| Compound | Space group | Method | Volume [Å³/atom] |
|---|---|---|---|
| VCu | #221 | rev-vdW-DF2 | 12.7 |
| Co3AlCu3 | #44 | PBEsol | 11.3 |